H-terminated Ge(100)-(2×1), one H per surface dimer atom, RuO4 adsorbed, supercell area 1.28 nm², p_gas = 10 Pa by transition-state theory on r²SCAN+rVV10 (remark: not checked against measurements; an electron probably moves on adsorption) -> log10 θ_mol,eq (fractional, non-reactive) at 250 °C -6.2
hydroxylated monoclinic HfO2(-111), with 2.3 terminal OH and 2.3 bridging OH per nm², MoF6 adsorbed, 1.31 nm² cell, gas at 10 Pa by transition-state theory on optB88-vdW//r²SCAN+rVV10 (remark: not checked against measurements; includes a rearrangement of the surface; the adsorbed molecule has a nearly broken bond; the reference surface relaxed to a lower form) -> log10 θ_mol,eq (fractional, non-reactive) at 250 °C 0.0
clean Rh(111) surface, bis(ethylcyclopentadienyl)ruthenium adsorbed on a full inhibitor layer of aniline (bound by aniline → C6H6N* + ½ H2; 3.0 per nm²), less one molecule per cell,, supercell area 0.99 nm², p_gas = 10 Pa by transition-state theory on rev-vdW-DF2//r²SCAN+rVV10 (remark: not checked against measurements; its electronic state is in doubt; r2SCAN+rVV10's magnetism here may be an artefact; with estimated vibrations) -> log10 θ_mol,eq (fractional, non-reactive) at 250 °C -6.1
O-precovered W(110) (θ = 0.5 ML, threefold hollows, 2×1 structure), bis(ethylcyclopentadienyl)ruthenium adsorbed on a full inhibitor layer of aniline (bound by aniline → C6H6N* + ½ H2; 3.5 per nm²), less one molecule per cell,, supercell area 1.70 nm², p_gas = 10 Pa by transition-state theory on optB88-vdW//r²SCAN+rVV10 (remark: not checked against measurements; with estimated vibrations) -> log10 θ_mol,eq (fractional, non-reactive) at 250 °C -1.9
bare TiN(100) slab, Mo(CO)6 adsorbed on a full inhibitor layer of 3-hexyne (bound by hexyne → C6H9* + ½ H2; 2.8 per nm²), supercell area 1.78 nm², p_gas = 10 Pa by transition-state theory on rev-vdW-DF2//r²SCAN+rVV10 (remark: not checked against measurements; its electronic state is in doubt; with estimated vibrations) -> log10 θ_mol,eq (fractional, non-reactive) at 250 °C -10.1
clean Mo(110) surface, bis(cyclopentadienyl)dimethylhafnium adsorbed, supercell area 1.12 nm², p_gas = 10 Pa by transition-state theory on optB88-vdW//r²SCAN+rVV10 (remark: not checked against measurements; the adsorbed molecule has a nearly broken bond) -> log10 θ_mol,eq (fractional, non-reactive) at 250 °C 0.0
non-crystalline SiO2 with 4.1 surface OH groups per square nanometer, (tert-butylimido)tris(dimethylamido)tantalum adsorbed on a full inhibitor layer of (dimethylamino)trimethylsilane (bound by SiMe3(NMe2) + H* → SiC3H9* + C2H7N; 2.8 per nm²), supercell area 1.45 nm², p_gas = 10 Pa by transition-state theory on r²SCAN+rVV10 (remark: not checked against measurements; one patch of a glass that a learned potential made; the slab has a lower form; with estimated vibrations) -> log10 θ_mol,eq (fractional, non-reactive) at 250 °C -10.3
4H-SiC(0001), with one H on each top Si atom, RuO4 adsorbed, 0.98 nm² cell, gas at 10 Pa by transition-state theory on HSE06-D3(BJ)//r²SCAN+rVV10 (remark: not checked against measurements; on the hexagonally stacked one of this polytype's two terraces) -> log10 θ_mol,eq (fractional, non-reactive) at 250 °C -7.8
wurtzite-structure (B4) CoO(0001) with 5.7 bridging OH per nm², standing in for the native oxide of cobalt, bis(dimethylamino)dimethylsilane adsorbed, supercell area 1.40 nm², p_gas = 10 Pa by transition-state theory on rev-vdW-DF2//r²SCAN+rVV10 (remark: not checked against measurements; includes a rearrangement of the surface; this method nearly closes the oxide's gap) -> log10 θ_mol,eq (fractional, non-reactive) at 250 °C -11.9
clean Pt(111) surface, tricarbonyl(trimethylenemethane)ruthenium adsorbed on a full inhibitor layer of butylphosphonic acid (bound by BuPO3H2 → PC4H10O3* + ½ H2; 4.8 per nm²), supercell area 1.67 nm², p_gas = 10 Pa by transition-state theory on optB88-vdW//r²SCAN+rVV10 (remark: not checked against measurements; with estimated vibrations) -> log10 θ_mol,eq (fractional, non-reactive) at 250 °C -10.0
clean Cu(111) surface, HfCl4 adsorbed on a full inhibitor layer of benzoic acid (bound by PhCOOH → C7H5O2* + ½ H2; 5.4 per nm²), less one molecule per cell,, supercell area 1.48 nm², p_gas = 10 Pa by transition-state theory on rev-vdW-DF2//r²SCAN+rVV10 (remark: not checked against measurements; with estimated vibrations) -> log10 θ_mol,eq (fractional, non-reactive) at 250 °C -10.5
OH-terminated a-MoO3 (4.1 OH/nm²) as a model for molybdenum native oxide, HfCl4 adsorbed on a full inhibitor layer of ethanol (bound by EtOH + OH* → C2H5O* + H2O; 3.4 per nm²), supercell area 1.46 nm², p_gas = 10 Pa by transition-state theory on r²SCAN+rVV10 (remark: not checked against measurements; one patch of a glass that a learned potential made; with estimated vibrations) -> log10 θ_mol,eq (fractional, non-reactive) at 250 °C 0.0
amorphous Si3N4 with surface densities of 4.3 NH2 and 4.3 NH per nm², bis(ethylcyclopentadienyl)ruthenium adsorbed on a full inhibitor layer of octylphosphonic acid (bound by OctPO3H2 + NH2* → PC8H18O3* + NH3; 4.3 per nm²), supercell area 1.16 nm², p_gas = 10 Pa by transition-state theory on optB88-vdW//r²SCAN+rVV10 (remark: not checked against measurements; one patch of a glass that a learned potential made; the slab has a lower form; with estimated vibrations) -> log10 θ_mol,eq (fractional, non-reactive) at 250 °C -7.3
bare Co(0001), tricarbonyl(trimethylenemethane)ruthenium adsorbed on a full inhibitor layer of butanal (bound by butanal → C4H7O* + ½ H2; 6.1 per nm²), less one molecule per cell,, 1.47 nm² cell, gas at 10 Pa by transition-state theory on r²SCAN+rVV10 (remark: not checked against measurements; the reference layer relaxed to a lower form; with estimated vibrations) -> log10 θ_mol,eq (fractional, non-reactive) at 250 °C -10.8
Si(100)-(2×1), with one H on each dimer atom, carrying the product of Si-H* + MoCp2H2 → Si-MoH2(C5H5)* + CpH, H2 adsorbed, supercell area 1.18 nm², p_gas = 10 Pa by transition-state theory on rev-vdW-DF2//r²SCAN+rVV10 (remark: not checked against measurements; the precursor's own reaction is doubtful) -> log10 θ_mol,eq (fractional, non-reactive) at 250 °C -6.3
bare Ru(0001), bis(acetylacetonato)dicarbonylruthenium adsorbed on a full inhibitor layer of butanethiol (bound by BuSH → C4H9S* + ½ H2; 5.7 per nm²), less one molecule per cell,, 1.57 nm² cell, gas at 10 Pa by transition-state theory on optB88-vdW//r²SCAN+rVV10 (remark: not checked against measurements; with estimated vibrations) -> log10 θ_mol,eq (fractional, non-reactive) at 250 °C -5.5
bare β-Mo2N(001), (dimethylamino)trimethylsilane adsorbed, supercell area 1.44 nm², p_gas = 10 Pa by transition-state theory on r²SCAN+rVV10 (remark: not checked against measurements; r2SCAN+rVV10's magnetism here may be an artefact; the slab has a lower form) -> log10 θ_mol,eq (fractional, non-reactive) at 250 °C -0.5
hydroxylated rutile SnO2(110), with 4.7 terminal OH and 4.7 bridging OH per nm², HfCl4 adsorbed on a full inhibitor layer of (dimethylamino)trimethylsilane (bound by SiMe3(NMe2) + H* → SiC3H9* + C2H7N; 2.3 per nm²), less one molecule per cell,, 1.29 nm² cell, gas at 10 Pa by transition-state theory on rev-vdW-DF2//r²SCAN+rVV10 (remark: not checked against measurements; sensitive to the slab's thickness; with estimated vibrations) -> log10 θ_mol,eq (fractional, non-reactive) at 250 °C -0.5
bare cubic TaN(100), distorted, MoO2Cl2 adsorbed on a full inhibitor layer of pyridine (bound by pyridine → C5H4N* + ½ H2; 5.2 per nm²), 1.54 nm² cell, gas at 10 Pa by transition-state theory on optB88-vdW//r²SCAN+rVV10 (remark: not checked against measurements; the adsorbed precursor is ionized, so this holds only at about one per cell; the ideal slab's distortion is peculiar to this cell; the reference layer relaxed to a lower form; with estimated vibrations) -> log10 θ_mol,eq (fractional, non-reactive) at 400 °C -4.3
bare amorphous Al2O3, bis(ethylcyclopentadienyl)ruthenium adsorbed on a full inhibitor layer of aniline (bound by aniline → C6H6N* + H*; 2.7 per nm²), less one molecule per cell,, 1.11 nm² cell, gas at 10 Pa by transition-state theory on optB88-vdW//r²SCAN+rVV10 (remark: not checked against measurements; crowded by its periodic images; one patch of a glass that a learned potential made; with estimated vibrations) -> log10 θ_mol,eq (fractional, non-reactive) at 250 °C 0.0
pristine Si–Co–Si trilayer-terminated CoSi2(111), tetrakis(dimethylamido)hafnium adsorbed on a full inhibitor layer of aniline (bound by aniline → C6H6N* + H*; 3.6 per nm²), supercell area 1.10 nm², p_gas = 10 Pa by transition-state theory on r²SCAN+rVV10 (remark: not checked against measurements; with estimated vibrations) -> log10 θ_mol,eq (fractional, non-reactive) at 250 °C -8.8
a-Si2N2O with NH2, OH and NH surface densities of 1.7, 3.4 and 3.4 nm⁻², MoCl5 adsorbed, supercell area 1.18 nm², p_gas = 10 Pa by transition-state theory on rev-vdW-DF2//r²SCAN+rVV10 (remark: not checked against measurements; includes a surface proton's move; one patch of a glass that a learned potential made; the slab has a lower form) -> log10 θ_mol,eq (fractional, non-reactive) at 250 °C -3.3
non-crystalline Ta2O5 with 4.7 surface OH groups per square nanometer, (1,3-cyclohexadiene)(p-cymene)ruthenium adsorbed, supercell area 1.27 nm², p_gas = 10 Pa by transition-state theory on ωB97M-V//r²SCAN+rVV10 (remark: not checked against measurements; one patch of a glass that a learned potential made; the slab has a lower form) -> log10 θ_mol,eq (fractional, non-reactive) at 250 °C -0.6
wurtzite ZnO(0001) surface hydroxylated with 5.6 OH/nm² at bridging sites, HfCl4 adsorbed on a full inhibitor layer of (dimethylamino)trimethylsilane (bound by SiMe3(NMe2) + H* → SiC3H9* + C2H7N; 2.8 per nm²), less one molecule per cell,, supercell area 1.44 nm², p_gas = 10 Pa by transition-state theory on HSE06-D3(BJ)//r²SCAN+rVV10 (remark: not checked against measurements; the polar slab has an unscreened field; with estimated vibrations) -> log10 θ_mol,eq (fractional, non-reactive) at 250 °C 0.0